crystal	space group	case	method	remark	result
HCOOH on the (110) surface of molybdenum precovered with 6.2 oxygen atoms per nm²	-	1.12 nm² cell	rev-vdW-DF2	this method missed its lab check on clean surfaces; the layer rearranges into a higher form than its reference, and a lower one may exist	adsorption energy (negative if bound) -1.21 eV; change in adsorption energy from the clean surface (positive if weaker) 0.48 eV
β-CSi	-	scandium-for-silicon substitution (Sc_{Si}), charge -1	HSE06 hybrid DFT	from a small supercell, whose images affect the defect strongly	distance from Sc to C (the 4 nearest C) 2.09 Å; stretching force constant between Sc and C (the 4 nearest C) 11.6 eV/Å²
Zr2Ni2In	P4/mbm	-	r2SCAN meta-GGA	-	lattice constant a 7.177 Å; lattice constant c 3.325 Å
gaseous InMe(SiH3)	-	name: methyl(silyl)indium	ωB97M-V//ωB97X-D3(BJ)	-	In 5p share of the orbital emptied by vertical ionization 44 %; In 5s share of the orbital emptied by vertical ionization 21 %; Si 3p share of the orbital emptied by vertical ionization 10 %; C 2p share of the orbital emptied by vertical ionization 7 %; H 1s share of the orbital emptied by vertical ionization 6 %; share of the orbital emptied by vertical ionization that lies outside the free atoms' occupied shells 8 %
(2×1)-reconstructed Si(100) surface with each dimer atom capped by a single Cl	-	etch step (*Ge)2(*SiCl)SiCl + HCl(g) → (*Ge)(*SiCl)SiCl2 + *GeH (HCl breaking the Si-Ge back bond; Ge in place of two of the site's Si neighbours), 1.18 nm² cell	rev-vdW-DF2//r2SCAN+rVV10	not checked against measurements	adsorption energy before reaction (negative if bound) -0.15 eV; reaction energy (from the separated reactants to the product) 0.24 eV
wurtzite AlN with Sc on an Al site and O on an N site, paired, at the 180° domain wall on (21-30)	-	an IDB* with a kink every 2½ cells, whose step moves those kinks, charge +1, defect at (0.333, 0.667, 0) and (0.333, 0.667, 0.5) of the non-polar parent's cell, one defect per 82 Å² of wall	r2SCAN+rVV10	not checked against measurements	barrier for the same area of wall without the defect 1.025 eV
hydroxylated monoclinic HfO2(-111) surface (2.3 terminal OH/nm², 2.3 bridging OH/nm²)	-	surface Hf atom (bonded to 6 O, and to I of the adsorbate; 1.6 Å below the adsorbate-free surface's top heavy atom) beside intact adsorbed EtI, coverage 0.76 per nm²	PBEsol ΔSCF on r2SCAN+rVV10 geometries	its lab check passed, but had no case like this; its calibration, in a metal, may not carry over; less sure for a transition metal in a compound	core-level Hf 4f7/2 binding energy (from the vacuum level of the adsorbate-free surface, calibrated to one measured line) 21.18 eV
gas-phase negative ion formation via e⁻ + SbCl3(NH3) → SbCl2(NH3) + Cl⁻	-	-	ωB97M-V//ωB97X-D3(BJ)	not checked against measurements	thermochemical threshold energy at 0 K -0.15 eV
wurtzite GaN with Ca on 25% of the cation sites and Ge on 25% of the cation sites	-	stress-free, one quasi-random Ga24Ca12Ge12N48 cell	DFT-LDA	not checked against measurements	static permittivity perpendicular to c (at fixed strain) 11.77; static permittivity along c (at fixed strain) 12.41
wurtzite Al0.67Sc0.33N alloyed with B at 16.7% of the cation sites	-	stress-free, one quasi-random Al24Sc16B8N48 cell, lowest unconstrained path found for polarization reversal in 48 formula units	HSE06 on r2SCAN+rVV10 geometries	not checked against measurements	switching barrier 59.0 meV per formula unit
hydroxylated (0001) surface of α-Al2O3 with a bridging OH density of 15.3 nm⁻²	-	O atom (in C12H27HfO3; bonded to C and Hf; accepting an H bond from O; O-C 1.42 Å, O-Hf 2.00 Å; one of 2 alike) of the adsorbed product of the step O-H* + Hf(OtBu)4 → O-Hf(OtBu)3* + tBuOH, coverage 0.73 per nm²	r2SCAN+rVV10	the product may have lower forms	hydrogen-bond length from H to its acceptor (accepted from O) 1.79 Å; height above the adsorbate-free surface's top heavy atom 2.3 Å
the reaction Al(Me-amd)I* → Al(Me-amd)* + I* on Al/Co-terminated CoAl(110)	-	Me-amd: N,N'-dimethylacetamidinate	r2SCAN+rVV10//rev-vdW-DF2	the same calculation in rev-vdW-DF2 missed its lab check; a bond is so stretched that an adsorbate may be little more than its pieces; the slab's lower magnetic state isn't used	activation barrier from the adsorbed reactant 0.18 eV
hydrogen-passivated Si0.5Ge0.5(100)-2×1 surface (one H on each dimer atom)	-	C atom (in C5H9O2; bonded to 2 C and O) of reacted acetylacetone (enol) (turned into C5H9O2 (with H from the slab, on Si)), coverage 0.82 per nm²	HSE06 ΔSCF on r2SCAN+rVV10 geometries	one random arrangement of the alloy; other products may be lower	core-level C 1s binding energy (from the vacuum level of the adsorbate-free surface, calibrated to one measured line) 290.72 eV
Si dangling bond with two N and one O back bonds near the Si(001)/Si4O5N2 interface	-	4.1 Å into the amorphous Si4O5N2 from interface 1, total charge 0, reaction: Si-H + HF → Si-F + H2	RPBE + transition-state theory with a kT/h prefactor	one path at one site in one model; an end point may not be fully relaxed; more than one step, with one saddle converged; not checked against measurements	log10 of the zero-point-corrected forward rate per second (at 125 °C) 1.2; log10 of the zero-point-corrected forward rate per second (at 400 °C) 6.2
anatase TiO2 with 1 Ti replaced by Sn in a supercell of 16 formula units	-	stress-free, space group P-4m2	r2SCAN+rVV10	not checked against measurements	shortest lattice constant 3.784 Å; middle lattice constant 3.784 Å; longest lattice constant 9.612 Å; volume per formula unit 34.41 Å³; largest displacement from an ideal site 0.09 Å
hydroxylated α-cristobalite SiO2(101) (single silanols, 4.9 OH/nm²)	-	O atom (in CH4InO; bonded to H and In; accepting an H bond from O) of the adsorbed product of the step O-InMe2* + H2O → O-InMe(OH)* + CH4 (earlier: InMe3 binds at O-H and loses Me as CH4), coverage 0.61 per nm²	PBEsol ΔSCF on r2SCAN+rVV10 geometries	not checked against measurements; the product may have lower forms	core-level O 1s binding-energy shift (relative to O bonded to 2 H in gaseous H2O) -2.47 eV